Calculated properties

- rock salt magnesium sulfide(001) surface, t_film = 13.1 Å: DFT-PBE electron affinity 2.81 eV